Within DFT-r2SCAN, Y2AuAl (P4/mmm) is found to have a real dielectric function ε1(633 nm) of -0.30 and an imaginary part of the relative permittivity at 633 nm of 18.
Within r2SCAN+rVV10, La₄GeSe₃ (I4/mmm) is found to have a real dielectric function ε1(633 nm) of 3.0 and an imaginary part of the relative permittivity at 633 nm of 6.4.